Computed values

With LAK ΔSCF on r2SCAN geometries, we obtain for a Mo atom (bonded to 1 N at 1.90 Å and 10 Mo at 2.59 to 3.36 Å; bonded to the added N; in the electrode's outer plane) at N on O's site (1.7 Å into the monoclinic HfO2(010) from the electrode's outer plane) in a stack of monoclinic HfO2(010) film with Mo(110) top and bottom electrodes and 5.6 × 10¹⁴ cm⁻² of extra oxygen (remark: atoms' shifts narrowly missed their lab check; one small model of the interface) a core-level Mo 3d5/2 binding energy (from the Fermi level, calibrated to one measured line) of 228.19 eV and a core-level Mo 3d binding-energy shift (relative to the mean line inside the electrode without the defect) of 0.00 eV.
With r2SCAN+rVV10, we obtain for cation-deficient wurtzite AlN with 2.08% of cation sites vacant to compensate O on 6.25% of anion sites ((0001) film at -3% biaxial strain, Al47N45O3 cell) a mean bond length of N of 1.857 Å.
Calculations on a Ga atom (bonded to 4 O; 2.43 Å from the defect) at interstitial H (charge +1; as a hydroxyl; nearest metals Ga at 2.2 Å, Ga at 2.4 Å, Zn at 2.5 Å, In at 3.0 Å and In at 3.0 Å) in amorphous In-Ga-Zn oxide (In:Ga:Zn = 3:2:1) with r²SCAN (remark: not checked against measurements; a learned potential made the glass; without the cell's charged background, about 0.2 eV higher per unit of positive charge; with the core hole its sign may differ) yield an initial-state Ga 1s binding-energy shift (relative to its element's mean in the defect-free film) of -0.11 eV and an initial-state Ga 1s binding-energy shift (relative to the same atom without the defect) of 0.09 eV.
With RPBE at r2SCAN's lattice, we obtain for the phosphorus-beryllium pair (P_N–Be_i) in wurtzite gallium nitride [P6_3mc] (charge +2, Cs symmetry) a mean distance from Be to 3 N neighbours (for the defect's Be) of 1.713 Å.
With r2SCAN+rVV10 on rev-vdW-DF2 geometries, we obtain for an ordered monolayer of the aminosilane C10H12F5NSi (O-H* + R-SiMe2(NMe2) → O-SiMe2R* + HNMe2, R = pentafluorophenyl) on 4H-SiC(0001), with one OH on each top Si atom (2.04 molecules per nm², 1 per cell) (remark: this kind of calculation missed its lab check; on the hexagonally stacked one of this polytype's two terraces; such changes were mostly too negative; the uncoated slab has two close forms, which differ in work function) a change in work function on coating (the step in the vacuum level, with no band bending) of 0.76 eV.
Calculations on vacancy-mediated vanadium diffusion in Ni2Al3 [P-3m1] (on Al's site, paired with a vacancy of Al) with r²SCAN (remark: this method missed its lab check; an upper bound) yield an activation energy of diffusion at a fixed vacancy concentration of 0.68 eV.
With r²SCAN, we obtain for Fe on Hf's site in HfZrO4 [Pc] (net spin 4 μB at charge +2 and 5 μB at charge +1, in a metastable form at charge +2) (remark: the same atoms are lower as another defect; may be a broken-symmetry spin state; the spin is unsure; a lower electronic state was found; the carrier changes its orbital on the way; the host also self-traps holes; such barriers missed their lab check, and real ones can be far lower) a classical capture barrier from the configuration-coordinate curves (hole capture at charge +1) of 0.10 eV.
With r2SCAN+rVV10, we obtain for α-quartz SiO2(0001) with 9.7 F per nm², after adsorption of 5.6 HF per nm² (1.44 nm² cell) (remark: a rebuilt layer, which a real surface needn't reach) a mean Bader charge (added H bonded to 1 F) of 0.74 e and a mean H-F bond length (added H bonded to 1 F) of 0.988 Å.